DFT results

According to DFT-r2SCAN, Ag8 Mg1 Ni18 Pt33 (space group P-3m1) has a density of 16.11 g/cc, an atomisation energy per atom of 5.06 eV atom⁻¹ and an electronic DOS g(EF) of 0.585 per eV per atom.

At the r2SCAN+rVV10 level, the (023) Mo3 N5 surface (space group Cmcm) shows a specific surface energy of 1.01 J/m^2.

According to r2SCAN+rVV10, the (320) ordered In0.5Ga0.5As surface (space group Pca21) has a specific surface energy of 0.72 J/m^2.

At the DFT-r2SCAN level, the (110) Nb12 O33 W1 surface (space group C2) shows a specific surface energy of 0.85 J/m^2.

At the DFT-r2SCAN level, SrHf20S12 (space group P2/m) shows a specific surface energy of the easiest face in its most favourable termination of 0.70 J/m^2 and a work function of the most stable termination of the lowest-energy surface of 1.37 eV.

At the DFT-r2SCAN level, Co4Ni5Pt9 (space group Cmmm) shows a bulk modulus B of 233 GPa.

At the DFT-r2SCAN level, Be1 Ga3 Li1 Mg2 Te8 (space group P-4) shows a formation energy of -0.67 eV atom⁻¹.

According to DFT-r2SCAN, the (02-21) ordered LaGa0.5Al0.5O3 surface (space group R-3) has a specific surface energy of 1.49 J/m^2.

At the DFT-r2SCAN level, the (10-10) Ca6 Pd2 Ru1 surface (space group P-62m) shows a work function Φ of 2.69 eV.

According to DFT-r2SCAN, the (011) La1 Nb1 O3 surface (space group Pnma) has a work function Φ of 2.54 eV.

At the DFT-r2SCAN level, the (001) Ag47 S24 Tl1 surface (space group P2/m) shows a specific surface energy of 0.33 J/m^2.

At the DFT-PBEsol level, the (0001) N3 Sr1 Zr2 surface (space group P-3m1) shows a work function Φ of 3.01 eV.

According to DFT-r2SCAN, a neutral Ca vacancy in CaRhAs (space group Pnma) has a change in total cell magnetization due to one vacancy of 0.00 μB.

At the r2SCAN+rVV10 level, Bi1 In2 Te3 (space group P-3m1) shows a density of 7.18 g/cc, a signed distance to the hull of all other phases (positive above) of 54 meV per atom, an atomisation energy per atom of 2.85 eV atom⁻¹ and an electronic DOS g(EF) of 0.43 per eV per atom.

At the DFT-r2SCAN level, V3Ni4 (space group I4/mmm) (remark: the magnetic order is undecided) shows a magnetic moment per atom of 0.08 μ_B/atom.

According to r2SCAN+rVV10, the (0001) Mo1 S4 Ta2 Te2 surface (space group R-3m) has a work function Φ of 6.02 eV.

At the r2SCAN+U+rVV10 level, Cu1 Nb1 O3 (space group C2/m) shows a formation energy of -2.19 eV atom⁻¹.

At the DFT-r2SCAN level, a neutral ruthenium vacancy defect (Vac_Ru) in H16 Ru3 Sr5 (space group R3m) (at the Ru-rich extreme) shows an E_form of 0.19 eV.

At the DFT-r2SCAN level, Ni3 Pd13 (space group Amm2) shows a density of 11.28 g/cc, a signed distance to the hull of all other phases (positive above) of 20 meV per atom, an atomisation energy per atom of 4.20 eV atom⁻¹ and an electronic DOS g(EF) of 0.86 per eV per atom.

According to r2SCAN+rVV10, Be8 Po1 Te9 Zn2 (space group Pm) has a volume per atom of 23.8 Å³ per atom.

At the DFT-r2SCAN level, O6 Pb1 Rb2 Ti2 (space group I4/mmm) shows a volume per atom of 15.5 Å³ per atom.

At the LAK level, Ba20 Ca20 Mg19 P38 Si3 (space group Cm) shows a density of 3.26 g/cc and a signed distance to the hull of all other phases (positive above) of 30 meV per atom.

At the DFT-HSE06 level, Cu1 Lu1 Se3 Zn1 (space group R3m) shows a calculated bandgap energy of 1.94 eV.

According to DFT-r2SCAN, the (110) surface of Cs3ErAs2 (space group Ibam) has a specific surface energy of 0.23 J/m^2.